Computed values

Formula  Symmetry  Case  Method  Remark  Result
wurtzite GaN  P63mc  Mn on Ga's site next to a vacancy of Ga  r²SCAN  -  trap level Et − Ev (+1/+2) -0.09 eV; trap level Et − Ev (0/+1) 0.64 eV; trap level Et − Ev (-1/0) 1.10 eV; trap level Et − Ev (-2/-1) 1.55 eV; trap level Et − Ev (-3/-2) 2.18 eV
silver orthosilicate (Ag₄SiO₄)  P4₂/n  Cl substituting for O  r2SCAN with HSE06 band edges  further charges may be stable  number of unpaired electrons in the +1 charge state 0.00; number of unpaired electrons in the 0 charge state 1
HfP₂O₆F₂  P3̄m1  -  r2SCAN+rVV10  -  exfoliation energy (E_exf) 17.4 meV/Å^2; exfoliation energy E_exf 40 meV/atom; monolayer ionization energy 8.30 eV; 1L electron affinity 2.72 eV
BaCo2(PO4)2  R-3  (01-12) surface, ending in O over Co  r2SCAN+U  -  surface energy per unit area 0.70 J m⁻²